Compound, Space group, Case, Method, Remark, "m_loc(C), q = +1, PAW-sphere projection [μ_B]", "m_loc(C), q = -1, PAW-sphere projection [μ_B]", "m_loc(C), q = -2, PAW-sphere projection [μ_B]", "m_loc(C), q = -3, PAW-sphere projection [μ_B]"
cubic MgZn3Se4, P-43m, "point defect C_Zn, ordered phase of the alloy", DFT (r2SCAN), the spin is unsure, 0.40, 0.44, 0.63, 0.31